Calculated properties

crystal, symmetry, functional, formation energy [eV/atom]
BaSrBr4, Pmc21, r2SCAN+rVV10, -2.5